DFT results

r²SCAN+rVV10 predicts that MoCl5 adsorbed on Cu(111) (clean surface) (0.88 nm² cell) has a nearest-neighbor distance from the molecule's Mo to surface Cu of 2.61 angstrom, a nearest-neighbor distance from the molecule's Cl to surface Cu of 2.32 angstrom, a maximum Mo-Cl bond strain in the molecule on adsorption of 14 % and an adsorbate net charge from Bader analysis of -1.17 e.